DFT results

r2SCAN meta-GGA run on melt-quenched amorphous InGaZnO4 (quench rate 3 K/ps), O atom (bonded to 1 In, 1 Ga and 1 Zn; 3.08 Å from the defect) at an O vacancy holding two H (charge 0; as two H on metals; the missing O was bonded to 2 In and 1 Zn; nearest metals In at 2.0 Å, In at 2.1 Å, Zn at 2.2 Å, Ga at 2.9 Å and Zn at 3.3 Å) (remark: such values missed their lab check; a learned potential made the glass) finished: ¹⁷O quadrupolar coupling constant C_Q = -3.21 MHz, η (EFG) = 0.71